Q: What does ωB97M-V//r²SCAN+rVV10 give for the reaction O-H* + HfCl4 → O-HfCl3* + HCl at a full inhibitor layer of dichlorodimethylsilane (bound by SiMe2Cl2 + H* → SiC2H6Cl* + HCl; 2.8 per nm²) on amorphous SiO2 with 4.1 OH per 100 Å² of surface (supercell area of 1.45 nm²) (remark: not checked against measurements; one patch of a glass that a learned potential made; the slab has a lower form)?
A: The transition-state level, with the zero of energy at the separated reactants is 0.16 eV, the reaction barrier from the adsorbed state is 0.74 eV, the ΔETS = ETS(with inhibitor) − ETS(without inhibitor), best site on each surface is 0.87 eV, the energy of the adsorbed products relative to the separated reactants is -0.28 eV and the E(separated products) − E(separated reactants) is 0.15 eV.